{"formula": "Co", "case": "(111) film, about 10 Å thick, with Pt for the outermost Co", "xc": "revPBE", "net magnetic moment μ [μB per atom]": 1.1}